DFT results

Compound & Case & Functional & Total carbon spin population [electrons] & Total silicon spin population [electrons] & Total titanium spin population [electrons] \\
\hline
4H-SiC & Si antisite on the C site next to Ti at the Si position, 4H, charge state +1, spin 1/2, kk configuration on C and Si sites, near-C3v point group & PBEsol on HSE06 geometries & 0.39 & 0.45 & 0.16 \\